- TiVSi4 [Amm2], (010) surface, 5.2 Å film: r2SCAN γ$_{surf}$ 2.04 J/m2
- (11-20) ordered Mg$_{0.5}$Cd$_{0.5}$Se surface [#160], 8.6 Å thick film: PET-MAD-S 1.6 (machine-learned potential) γ$_{surf}$ 0.45 J/m2
- (0 1 0) ReCoP surface [#62], 5.7 Å thick film: MACE-MPA-0 (machine-learned potential) γ$_{surf}$ 2.46 J/m2
- (0 0 1) TiN surface, 8.4 Å thick film: WC (remark: doubtful: it includes the strain energy of another functional's geometry) γ$_{surf}$ 1.55 J/m2
- In2CO [R3m], (11-20) surface, 5.5 Å film: PBE γ$_{surf}$ 0.94 J/m2
- (1 1 0) bcc In surface, 8.1 Å thick film: LDA γ$_{surf}$ 0.44 J/m2; vs measured: In (I4/mmm): mean surface energy 0.63 J/m² (generally measured just below the melting point)
- (0 0 1) KI surface [#225], 14.0 Å thick film: PBE γ$_{surf}$ 0.08 J/m2; vs measured: surface energy 0.139 J/m² ((001) face, extrapolated to 0 K, cleavage or contact angle)
- IrPt [Pmmn], (010) surface, 7.7 Å film: PBEsol γ$_{surf}$ 2.77 J/m2